First-principles data

## Sr3Bi2 (space group R-3)
r2SCAN+D4 results
calculated energy band gap: 0.0 eV

## cubic barium zirconium oxide
PBE0 results
calculated energy band gap: 5.4 eV
experiment: band gap 5.33 eV (cubic perovskite)

## rhombohedral HfZn3Ga3 (space group R-3m, No. 166)
DFT (PBEsol) results
calculated energy band gap: 0.0 eV

## monoclinic RbK3Zn2Se4 (space group Cm, No. 8)
HSE06 hybrid DFT results
calculated energy band gap: 3.1 eV

## Ni5Li (space group P4/mmm)
MS1 results
calculated energy band gap: 0.0 eV

## Cd2GaPN4 (space group Pmn21), on the lattice of Cd2InPN4
DFT-LDA results
calculated energy band gap: 0.4 eV

## rhombohedral ordered In0.5Ga0.5P (space group R-3m, No. 166)
HSE06 hybrid DFT results
calculated energy band gap: 0.6 eV
experiment: In0.5Ga0.5P (phase not stated): band gap 1.8 eV

## tetragonal RuIr3 (space group I4/mmm, No. 139)
HSE06 hybrid DFT results
calculated energy band gap: 0.0 eV

## tetragonal TiVMo6 (space group P4/mmm, No. 123)
LDA (VWN) results
calculated energy band gap: 0.0 eV

## tetragonal ordered InAs0.8Sb0.2 (space group I-4m2, No. 119), uniaxial [001] strain of +0.8%
HSE06 hybrid DFT results
calculated energy band gap: 0.2 eV

## tetragonal plumbic oxide (space group I4/m, No. 87)
HSE06 hybrid DFT results
calculated energy band gap: 1.5 eV
experiment: PbO2 (β, P42/mnm): optical gap 1.7 eV

## tetragonal Zr3Pd4As4 (space group I-42m, No. 121), with the lattice vectors of Zr3Pd4Sb4
rev-vdW-DF2 results
calculated energy band gap: 0.5 eV

## tetragonal Ag2LiAsSe4 (space group I-4, No. 82)
TASK results
calculated energy band gap: 1.1 eV

## MgZnTe2 (space group P-4m2), -1.5% biaxial strain in the (001) plane
DD-RSH-CAM results
calculated energy band gap: 3.0 eV

## tetragonal Cu2AgZn (space group P4/mmm, No. 123), with the lattice vectors of Pd2AgZn
HSE03 results
calculated energy band gap: 0.0 eV

## tetragonal RhCu2Zn4 (space group I4/mmm, No. 139)
HSE06 hybrid DFT results
calculated energy band gap: 0.0 eV